Simulation summary

Q: What does GGA-PBE give for LaLuAl2O6 [No. 121]?
A: The hole conductivity effective mass (directional harmonic mean) is 1.122 m₀.

Q: What does GFN1-xTB (tight binding) give for HfTi3O8 [No. 21] (remark: doubtful)?
A: The hole conductivity effective mass (directional harmonic mean) is 3.682 m₀.

Task: estimate the GGA-PBEsol result for NaBaTiBiO6 [F-43m] (remark: doubtful).
Answer: hole conductivity effective mass (directional harmonic mean) 1.297 m₀

Q: What does r²SCAN give for Mg2CdZnO4 [No. 6]?
A: The hole conductivity effective mass (directional harmonic mean) is 0.951 m₀.

Q: What does LDA give for germanium(IV) sulfide-II (-1.5% biaxial (110) strain at constant perpendicular cell length)?
A: The hole conductivity effective mass (directional harmonic mean) is 0.492 m₀, the strain energy is 2.643 meV/atom and the direction-averaged in-plane stress σip (positive for tension) is -1.347 GPa.

Task: estimate the r²SCAN result for Sn7GeO8 [Cm].
Answer: hole conductivity effective mass (directional harmonic mean) 0.978 m₀

Q: What does optB88-vdW give for MoWS4 [No. 187] ((0001)-plane biaxial strain: -0.8%)?
A: The hole conductivity effective mass (directional harmonic mean) is 0.766 m₀.

Task: estimate the GGA-PBEsol result for MgPbSSe [R3m] (-2.4% biaxial strain in the (11-20) plane).
Answer: hole conductivity effective mass (directional harmonic mean) 0.270 m₀

Task: estimate the GGA-PBEsol result for MgCdGa2Al2O8 [No. 44].
Answer: hole conductivity effective mass (directional harmonic mean) 2.707 m₀

Q: What does PBEsol+U give for NaCuO [No. 139] ((100)-plane biaxial strain: -3%) (remark: doubtful)?
A: The hole conductivity effective mass (directional harmonic mean) is 3.374 m₀.

Q: What does GGA-PBEsol give for SnSiO4 [No. 109]?
A: The hole conductivity effective mass (directional harmonic mean) is 1.372 m₀, the G_Hill is 95.53 GPa, the E_Hill is 249.8 GPa, the C11 is 411.4 GPa, the C12 is 11.47 GPa and the C13 is 156.3 GPa.

Task: estimate the PBE+D3(BJ) result for Ga4TeSeS2 [No. 156] (remark: doubtful: the gap is so narrow that the bands may be inverted).
Answer: hole conductivity effective mass (directional harmonic mean) 0.248 m₀